Computed values

Pb2FeO3 (Immm) by PBEsol → D(E) averaged from about 0.2 eV below to about 0.2 eV above EF 0.441 states/eV per atom, electron spin polarization in an energy window around EF -62.88 %, maximum atom-resolved spin moment 2.743 μ_B
Ti3PtSi4 (Pm), -3% uniaxial strain along [001] by r2SCAN → D(E) averaged from about 0.2 eV below to about 0.2 eV above EF 0.572 states/eV per atom, E_strained − E_unstrained 4.095 meV atom⁻¹, uniaxial stress (tension positive) -2.792 GPa
MoN (P63/mmc), +2% biaxial strain in the (0001) plane, other dimensions held by PBE → D(E) averaged from about 0.2 eV below to about 0.2 eV above EF 0.434 states/eV per atom, E_strained − E_unstrained 18.55 meV atom⁻¹, direction-averaged in-plane stress σip (positive for tension) 14.54 GPa
TaNb2VC2 (Cm), +2.4% uniaxial strain along [100] by PBEsol → D(E) averaged from about 0.2 eV below to about 0.2 eV above EF 0.420 states/eV per atom